Simulation summary

r2SCAN predicts that beryllium interstitial at the P-core 90-degree Shockley partial in InP in F-43m, no. 216 (Burgers vector 1/6⟨112⟩, line along ⟨110⟩, glide plane (111), core structure: glide set, with the double-period reconstruction, one defect per 16.7 Å of line) (remark: this method missed its lab check in Si) has a defect–dislocation binding energy at midgap EF, q = 0 at the core and q = +2 in the bulk, positive for attraction of 1.28 eV.

HSE06 on r2SCAN geometries gives interstitial N at the core of the basal 90° Shockley partial dislocation with C core atoms in CSi in P63mc, no. 186 (4H polytype, Burgers vector 1/3⟨1-100⟩, line along ⟨11-20⟩, glide plane (0001), core structure: glide set, with the double-period reconstruction, one defect per 12.3 Å of line) (remark: the same calculation in r2SCAN missed its lab check in Si) an Eb to the dislocation (q = 0, Eb > 0 attractive) of 4.20 eV, an Eb to the dislocation (q = +1, Eb > 0 attractive) of 4.63 eV and an Eb to the dislocation (q = -1, Eb > 0 attractive) of 3.77 eV.

HSE06 on r2SCAN geometries gives C on As's site at the As core of the 90° Shockley partial in AlAs in F-43m (Burgers vector 1/6⟨112⟩, line along ⟨110⟩, glide plane (111), core structure: glide set, with the double-period reconstruction, one defect per 16.1 Å of line) (remark: the same calculation in r2SCAN missed its lab check in Si; includes the potential of a charged line, which depends on the cell) an Eb to the dislocation (Eb > 0 attractive), EF − E_VBM = 0.77 eV of 0.98 eV and an Eb to the dislocation (Eb > 0 attractive), EF − E_VBM = 1.45 eV of 0.98 eV.

r2SCAN predicts that Au substituting for Ge at an undissociated screw dislocation in Ge in Fd-3m, no. 227 (Burgers vector 1/2⟨110⟩, line along ⟨110⟩, core structure: glide set, reconstructed with a double period, one defect per 16.1 Å of line) (remark: this method missed its lab check in Si) has an Eb to the dislocation (Eb > 0 attractive), EF − E_VBM = 0.05 eV of 1.36 eV and an Eb to the dislocation (Eb > 0 attractive), EF − E_VBM = 0.15 eV of 1.40 eV.

HSE06 on r2SCAN geometries gives interstitial Cu at the threading screw (c-type) dislocation in GaN in P63mc, no. 186 (screw dislocation, b = [0001], line parallel to b, lowest-energy core configuration found, 1 defect per 10.4 Å of dislocation length) (remark: the same calculation in r2SCAN missed its lab check in Si) an Eb to the dislocation (Eb > 0 attractive), EF − E_VBM = 1.36 eV of 3.18 eV and an Eb to the dislocation (Eb > 0 attractive), EF − E_VBM = 3.07 eV of 4.96 eV.

r2SCAN gives substitutional In on the Ga site at the P-core 90° Shockley partial in GaP in F-43m, no. 216 (Burgers vector 1/6⟨112⟩, line along ⟨110⟩, glide plane (111), core structure: glide set, with the double-period reconstruction, one defect per 15.4 Å of line) (remark: this method missed its lab check in Si; the core shifts or is rebuilt, so it depends on the defects' spacing) an Eb to the dislocation (q = 0, Eb > 0 attractive) of 0.35 eV.

r2SCAN gives Ar interstitial at the 90° Shockley partial dislocation in Si in Fd-3m, no. 227 (Burgers vector 1/6⟨112⟩, line along ⟨110⟩, glide plane (111), core structure: glide set, with the single-period reconstruction, one defect per 15.4 Å of line) (remark: this method missed its lab check; the clean core has a lower form, which was corrected for) an Eb to the dislocation (q = 0, Eb > 0 attractive) of 3.04 eV.

r2SCAN gives Na on Cd's site at the Te core of the Frank partial of interstitial type in CdTe in F-43m, no. 216 (1/3⟨111⟩ partial dislocation, line along ⟨110⟩, fault in the (111) plane, core configuration of lowest energy found, periodic images of the defect 18.5 Å apart along the line) (remark: this method missed its lab check in Si; includes the potential of a charged line, which depends on the cell) an Eb to the dislocation (Eb > 0 attractive), EF − E_VBM = 0.27 eV of 0.83 eV and an Eb to the dislocation (Eb > 0 attractive), EF − E_VBM = 1.13 eV of 0.55 eV.

HSE06 on r2SCAN geometries gives Be substituting for Ga at an undissociated screw dislocation in AsGa in F-43m, no. 216 (Burgers vector 1/2⟨110⟩, line along ⟨110⟩, core structure: glide set, reconstructed with a double period, one defect per 16.0 Å of line) (remark: the same calculation in r2SCAN missed its lab check in Si) an Eb to the dislocation (q = -1, Eb > 0 attractive) of 0.07 eV.

HSE06 on r2SCAN geometries predicts that Se-site As in the core of the 30° Se-core Shockley partial in SeZn in F-43m, no. 216 (1/6⟨112⟩ Burgers vector, ⟨110⟩ line direction, (111) glide plane, lowest-energy core among those tried, defects 16.0 Å apart along the line) (remark: the same calculation in r2SCAN missed its lab check in Si; includes the potential of a charged line, which depends on the cell) has a defect–dislocation binding energy at midgap EF, q = +1 at the core and q = -1 in the bulk, positive for attraction of 1.18 eV, an Eb to the dislocation (q = +1, Eb > 0 attractive) of 3.10 eV and an Eb to the dislocation (q = -1, Eb > 0 attractive) of -0.24 eV.

HSE06 on r2SCAN geometries gives S on Te's site at the Te core of the 30° Shockley partial in ZnTe in F-43m (Burgers vector 1/6⟨112⟩, line along ⟨110⟩, glide plane (111), lowest core structure found, one defect per 17.3 Å of line) (remark: the same calculation in r2SCAN missed its lab check in Si) an Eb to the dislocation (q = 0, Eb > 0 attractive) of 0.28 eV.